DFT results

We ran DFT-r2SCAN on Nb4ZnC3 (P63/mmc) and found that its crystallographic density Dx is 7.63 g/cc, its cohesive energy Ec is 6.83 eV/atom and its density of states at the Fermi level is 0.158 per eV per atom.
When InBi₂S₄Cl (C2/m) is calculated with r²SCAN+rVV10, the crystallographic density Dx is 6.23 g/cc, the ΔE vs. competing phases is -17 meV per atom and the cohesive energy Ec is 3.39 eV/atom.
When delafossite ScAgO₂ is calculated with DFT-r2SCAN, the crystallographic density Dx is 5.57 g/cc, the ΔE vs. competing phases is -32 meV per atom and the cohesive energy Ec is 5.64 eV/atom.
We ran DFT-r2SCAN on CoNi2Bi2S2 (C2/m) and found that its crystallographic density Dx is 8.54 g/cc, its cohesive energy Ec is 3.76 eV/atom and its density of states at the Fermi level is 0.29 per eV per atom.
We ran DFT-r2SCAN on Li4C3 (C2/m) and found that its crystallographic density Dx is 1.55 g/cc, its ΔE vs. competing phases is -34 meV per atom and its cohesive energy Ec is 4.27 eV/atom.
When Li₇O₂Cl₃ (I4/mmm) is calculated with DFT-r2SCAN, the crystallographic density Dx is 2.08 g/cc, the ΔE vs. competing phases is 19 meV per atom and the cohesive energy Ec is 3.73 eV/atom.
We ran DFT-r2SCAN on V₇RuBa₂₄O₄₀ (Imm2) and found that its crystallographic density Dx is 5.75 g/cc, its ΔE vs. competing phases is 61 meV per atom, its cohesive energy Ec is 5.67 eV/atom and its density of states at the Fermi level is 0.22 per eV per atom.
When BaThN2 (R-3m) is calculated with r²SCAN+rVV10, the crystallographic density Dx is 8.37 g/cc, the ΔE vs. competing phases is 30 meV per atom and the cohesive energy Ec is 6.01 eV/atom.
When CdGeN2 (Pna21) is calculated with DFT-r2SCAN, the crystallographic density Dx is 6.72 g/cc, the ΔE vs. competing phases is -10 meV per atom and the cohesive energy Ec is 3.72 eV/atom.
We ran r²SCAN+rVV10 on ordered Rb₀.₇₅Na₀.₂₅ (P6₃/mmc) and found that its crystallographic density Dx is 1.55 g/cc, its ΔE vs. competing phases is 21 meV per atom, its cohesive energy Ec is 0.89 eV/atom and its density of states at the Fermi level is 0.76 per eV per atom.
When In₈Ag (I4/mmm) is calculated with DFT-PBEsol, the crystallographic density Dx is 7.83 g/cc, the ΔE vs. competing phases is 41 meV per atom and the density of states at the Fermi level is 0.45 per eV per atom.
We ran r²SCAN+rVV10 on Mg4AgIn7 (C2/m) and found that its crystallographic density Dx is 6.19 g/cc, its ΔE vs. competing phases is 42 meV per atom, its cohesive energy Ec is 2.49 eV/atom and its density of states at the Fermi level is 0.36 per eV per atom.